{"compound": "BaNb5O8", "space_group": "P4/m", "system": "+0.75% biaxial strain in the (001) plane", "method": "PBEsol+DMFT", "maximum PM-phase persistent d-shell moment [Bohr magnetons]": 0.074, "maximum equal-time d-shell moment [Bohr magnetons]": 1.541, "m*/m_band": 1.106}
{"compound": "Li3BiO4", "space_group": "I-43m", "system": "on the lattice of Li3NbO4", "method": "DD-RSH-CAM", "calculated lowest direct band-gap energy E_dir [eV]": 4.893}
{"compound": "Cr2Al", "space_group": "#140", "method": "vdW-DF3-opt2", "mean density of states in a window of roughly ±0.2 eV centred on E_F [states/eV per atom]": 1.118}
{"compound": "PbHg3Te4", "space_group": "#215", "method": "BEEF-vdW", "mean atomic volume [Å^3/atom]": 41.5}
{"compound": "AuRhO2", "space_group": "R-3m", "method": "r2SCAN", "remark": "doubtful: two programs disagree under PBEsol", "formation energy per atom [eV/atom]": -0.69}
{"compound": "K2CuAuBr6", "space_group": "#139", "system": "on the lattice of K2CuAuCl6", "method": "HSE06", "calculated band gap [eV]": 0.00}
{"compound": "Mn3Si", "space_group": "P63/mmc", "system": "spins up-up-down", "method": "PBEsol", "mean density of states in a window of roughly ±0.2 eV centred on E_F [states/eV per atom]": 1.026, "spin polarisation of the electronic states near the Fermi level [%]": 5.86, "maximum local spin moment [Bohr magnetons]": 1.478, "experimental value": "Mn3Si (DO3, Fm-3m): ordered moment 0.19 μB (for Mn, A,C site)"}
{"compound": "Hf2Sn2S5Se3", "space_group": "#156", "method": "PET-OMat-S+D3(BJ) (machine-learned potential)", "G_VRH [GPa]": 23.36, "Young's modulus (Voigt–Reuss–Hill average) [GPa]": 58.71, "stiffness matrix element C11 [GPa]": 127.4, "stiffness matrix element C12 [GPa]": 36.04, "stiffness matrix element C13 [GPa]": 14.68, "stiffness matrix element C33 [GPa]": 40.03}
{"compound": "Nb3CoFe2", "space_group": "#123", "method": "r2SCAN", "reflectance (589 nm) [%]": 54.57, "real refractive index (589 nm)": 3.408, "imaginary part of the refractive index at 589 nm": 3.252, "real refractive index (193 nm)": 1.025, "imaginary part of the refractive index at 193 nm": 2.637}
{"compound": "Ga3PAs2", "space_group": "#164", "method": "WC", "mean density of states in a window of roughly ±0.2 eV centred on E_F [states/eV per atom]": 0.480}
{"compound": "Y4CNS2", "space_group": "P2/m", "system": "+0.8% biaxial strain in the (001) plane", "method": "r2SCAN", "mean density of states in a window of roughly ±0.2 eV centred on E_F [states/eV per atom]": 0.212, "strain energy [meV/atom]": 1.814, "direction-averaged in-plane stress σ_ip (positive for tension) [GPa]": 1.958}
{"compound": "Ba2Nb5O9", "space_group": "#123", "system": "+2.25% biaxial strain in the (100) plane, other dimensions held", "method": "HSE06", "mean density of states in a window of roughly ±0.4 eV centred on E_F [states/eV per atom]": 0.114, "strain energy [meV/atom]": 18.34, "direction-averaged in-plane stress σ_ip (positive for tension) [GPa]": 9.183}
{"compound": "Zr4N2O5", "space_group": "#108", "system": "-1% biaxial strain in the (110) plane", "method": "PBEsol", "strain energy [meV/atom]": 2.947, "direction-averaged in-plane stress σ_ip (positive for tension) [GPa]": -4.029}
{"compound": "GeSnO2Br2", "space_group": "#99", "method": "PBEsol", "mean density of states in a window of roughly ±0.2 eV centred on E_F [states/eV per atom]": 0.509}
{"compound": "MnFeCoNi", "space_group": "#119", "system": "at 12 GPa", "method": "LDA", "remark": "doubtful", "magnetocrystalline anisotropy energy (positive for an easy axis) [meV/atom]": 0.027, "K_MCA (> 0 for an easy axis) [MJ/m³]": 0.453, "orbital magnetic moment μ_L of the most magnetic species [Bohr magnetons]": 0.034}
{"compound": "Cu4Ag3Sn3", "space_group": "#156", "system": "on the lattice of Cu4In3Sn3", "method": "LAK", "remark": "doubtful", "mean density of states in a window of roughly ±0.2 eV centred on E_F [states/eV per atom]": 0.363}
{"compound": "Co2Ga3", "space_group": "#116", "method": "SevenNet-0 (machine-learned potential)", "mean atomic volume [Å^3/atom]": 14.0}
{"compound": "KBiSTe", "space_group": "R3m", "system": "R3m order with 50% unlike pairs", "method": "HSE06", "formation energy per atom [eV/atom]": -0.71}
{"compound": "Cd3Bi2S2Cl8", "space_group": "C2/m", "method": "rev-vdW-DF2", "mean atomic volume [Å^3/atom]": 26.4}
{"compound": "Eu2BiSb2", "space_group": "#71", "system": "+1% uniaxial strain along [010]", "method": "PBEsol", "d_max from Bi to its first coordination shell [angstrom]": 3.285, "mean transverse strain ε_trans [%]": -0.291}
{"compound": "ZrScRu7", "space_group": "#8", "method": "SevenNet-l3i5 (machine-learned potential)", "compression modulus [GPa]": 191}
{"compound": "In2SnN", "space_group": "#194", "method": "r2SCAN", "cell length a [angstrom]": 3.403, "c-axis length [angstrom]": 16.00, "theoretical density [g/cm3]": 7.499, "mean nearest-neighbour distance [angstrom]": 2.611}
{"compound": "BaIrPtO6", "space_group": "P312", "system": "-0.5% biaxial strain in the (0001) plane", "method": "r2SCAN+SOC", "magnetization M [μB/atom]": 0.29}
{"compound": "LiZrNiIn", "space_group": "#93", "method": "PBEsol", "mean atomic volume [Å^3/atom]": 16.3}
{"compound": "NbNi2Al", "space_group": "P4/mmm", "system": "on the lattice of NbPd2Al", "method": "rSCAN", "mean density of states in a window of roughly ±0.2 eV centred on E_F [states/eV per atom]": 0.842, "mean Fermi velocity ⟨v_F⟩ [10⁵ m/s]": 3.759}
{"compound": "Pd6AlSb", "space_group": "Cmmm", "method": "N12", "remark": "doubtful: it includes the strain energy of another functional's geometry", "formation energy per atom [eV/atom]": -0.57}
{"compound": "C7H8P4Te", "space_group": "P21", "method": "DD-RSH-CAM", "calculated band gap [eV]": 1.10}
{"compound": "CuCoCl3", "space_group": "#36", "method": "PBEsol+DMFT", "maximum PM-phase persistent d-shell moment [Bohr magnetons]": 2.876, "maximum equal-time d-shell moment [Bohr magnetons]": 2.900}
{"compound": "Ba3Ag3AuIn2", "space_group": "#8", "system": "+1% biaxial strain in the (100) plane", "method": "r2SCAN", "mean density of states in a window of roughly ±0.2 eV centred on E_F [states/eV per atom]": 0.625, "strain energy [meV/atom]": 0.903, "direction-averaged in-plane stress σ_ip (positive for tension) [GPa]": 0.601}
{"compound": "Fe7Sn", "space_group": "#139", "method": "PET-OMat-S (machine-learned potential)", "mean atomic volume [Å^3/atom]": 12.6}
{"compound": "cobalt carbodiimide (CoCN2)", "space_group": "#194", "method": "PBEsol+SOC", "mean density of states in a window of roughly ±0.2 eV centred on E_F [states/eV per atom]": 0.380}
{"compound": "Fe2Rh3Pt2", "space_group": "#12", "method": "r2SCAN", "remark": "not the ground state", "calculated band gap [eV]": 0.00}